Calculated properties

With PBE, we obtain for the Al1 La1 O3(100) surface (I4/mcm) (thickness t = 5.4 Å) a VBM depth below vacuum of 5.64 eV.

Calculations on a neutral O interstitial in GeSe2 (I-42d) (24-atom cell) with HSE06@PBE yield a calculated maximum gap around the Fermi energy of 2.385 eV and a calculated HOMO-LUMO energy gap ΔEHL of 2.385 eV. In the lab, undoped GeSe2 (amorphous) shows an optical gap of 2.2 eV (optical absorption).

With PBEsol, we obtain for the Al3 As4 In1(010) surface (Cm) (thickness t = 8.2 Å) a surface formation energy of 0.71 J/m².

With HSE06, we obtain for the chalcopyrite CuAlTe2(110) surface (thickness t = 10.8 Å) a calculated energy gap of 1.69 eV. In the lab, bulk CuAlTe2 (chalcopyrite, I-42d) shows a band gap of 2.06 eV (300 K).

With PBE+D3, we obtain for the Ag(0001) surface (R-3m) (thickness t = 21.0 Å) a density of electronic states g(E) within roughly 0.2 eV on either side of the Fermi level of 0.299 states/eV per atom.

Calculations on C5 Hf4 Ti1 (C2/m) with PBEsol yield a calculated energy gap of 0.00 eV.

With PBE, we obtain for Cu2 O3 Sr1 (Pmmn) an a of 3.988 Å and a unit cell dimension b of 11.57 Å.

Calculations on a sheet of TlGaSeTe (P3m1) (1 layer) with PBE+D3(BJ) (remark: doubtful) yield an electron affinity of 3.85 eV.

With PBEsol, we obtain for neutral V_Al in Al1 Co1 (R-3m) (32-atom cell, Co-rich growth conditions) an E_form of 1.52 eV.

With PBEsol, we obtain for Ge1 Si3 Zr2 (Pm) a calculated energy gap of 0.00 eV.

Calculations on the monoclinic Ga2O3(110) surface (thickness t = 9.0 Å) with PBE0@PBE (remark: doubtful: the cells may differ in a second way, such as a distortion that only some of them made, so their differences needn't come from the stated change) yield a calculated energy gap of 4.20 eV. Experimentally, bulk Ga2O3 (β, C2/m) has a band gap of 4.85 eV.

With PBE, we obtain for the (10-10) surface of Al5InN6 (P31m) (4.8 Å film) an average distance from each atom to its closest neighbor of 1.852 Å, a slab thickness between the outermost nuclei of 3.627 Å and a minimum atomic pair distance r_min of 1.796 Å.

Calculations on neutral Ge_i in Ge1 Si1 (P3m1) (Ge-rich limit, 24-atom supercell under +1.5% (0001) biaxial strain ({111} of the parent cubic lattice)) with SevenNet-0 (machine-learned potential) yield an E_form of 2.24 eV.

Calculations on a neutral Al vacancy in MnFe2Al (Immm) (under +0.75% of biaxial strain in the (100) plane ({110} on the underlying cubic axes), 32-atom cell) with PBEsol (remark: doubtful: the moment doesn't fit the electron count, so bands are partly filled on this k-mesh) yield a net μ_spin per cell of 1.924 Bohr magnetons and a maximum spin magnetic moment on a single atom of 2.046 Bohr magnetons.

With SevenNet-0+D3(BJ) (machine-learned potential), we obtain for Al_Sn (next to 5 S and 1 Se) in S1 Se1 Sn1 (P1) (substituted fraction x = 1/8) an energy of substitution of -0.93 eV.

Calculations on the (100) surface of Li3Cl2I (I4/mmm) (11.6 Å film) with PBEsol yield a surface formation energy of 0.18 J/m².

Calculations on the Bi2 Pb2 Te5(010) surface (Cm) (thickness t = 9.5 Å) with PBE yield a VBM depth below vacuum of 4.30 eV.

With optB88-vdW, we obtain for the As3 Ga2 In1(11-20) surface (P3m1) (thickness t = 8.2 Å) a VBM depth below vacuum of 5.03 eV.

With PBEsol, we obtain for Sn2SiGeO8 (Pmmm) an atomic volume of 10.5 Å³/atom.

Calculations on the O4 Si1 Ti1(110) surface (I41md) (thickness t = 8.8 Å) with revPBE yield a VBM depth below vacuum of 7.46 eV.

With PBE+D3(BJ), we obtain for a 2D form of Ca1 I8 Pb3 (P-3m1) (layer count 1) a calculated energy gap of 2.80 eV.

With PBE, we obtain for Co2 Pt1 Si6 (Immm) an atomic volume of 13.9 Å³/atom.

Calculations on the (110) surface of IrCuAl2 (P4/mmm) (8.4 Å film) with PBE (remark: doubtful: it includes the strain energy of another functional's geometry) yield a surface formation energy of 1.50 J/m².

With r2SCAN+rVV10, we obtain for C2 Se3 Te1 Ti4 (Amm2) (remark: doubtful: it includes the strain energy of another functional's geometry) an E_form of -0.77 eV/atom.